{"formula": "monoclinic P21/c Hf₀.₅Zr₀.₅O₂ doped with 12.5% Ti on the cation sites", "case": "epitaxial constraint: polar phase (001), biaxial strain +2%, orientation of lowest energy for this phase, 1 SQS, Hf₁₄Zr₁₄Ti₄O₆₄", "xc": "r2SCAN+rVV10", "mean of the two in-plane normal stresses (positive in tension) [GPa]": 0.0}